Computed values

ωB97M-V//r2SCAN+rVV10 gives the reaction O-H* + TaCl5 → O-TaCl4* + HCl (first ligand exchange) on hydroxylated (0001) slab of hexagonal La2O3 bearing 10.0 OH per square nanometer of surface (1.20 nm² supercell) (remark: r2SCAN+rVV10 missed its lab check on barriers; a higher saddle may lie on the way; other bonds change too; the saddle covers only a later part of the step; the saddle may be that of another motion) a forward reaction barrier from the adsorbed state of 1.67 eV and an overall energy barrier including desorption (largest rise from any state to a later one) of 1.92 eV.
r2SCAN+rVV10 gives the etch step (*N)SiF3 + HF(g) + NH3(g) → *NH + NH3(g) + SiF4(g) (HF breaking the last Si-N back bond, with NH3 as the proton's relay; once the site has reacted with 2 HF) on a-Si3N4 with 4.3 NH2/nm² and 4.3 NH/nm² (initial d(Si-F) = 1.57, 1.58, 1.59 Å and d(Si-N) = 1.68 Å at the reacting Si, 1.68 Å bond broken, cell area 1.16 nm²) (remark: this method missed its lab check on barriers; a higher saddle may lie on the way; a lower path may exist; its edge-sharing tetrahedra may be unusually reactive; one patch of a glass that a learned potential made; one site of one small amorphous model; the reference surface relaxed to a lower form; the surface is metastable, as it has a lower form) a ΔE‡ relative to the adsorbed reactants of 2.31 eV, an E(TS) − E(separated reactants) of 0.75 eV and an activation energy of the reverse reaction starting from the adsorbed products of 2.88 eV.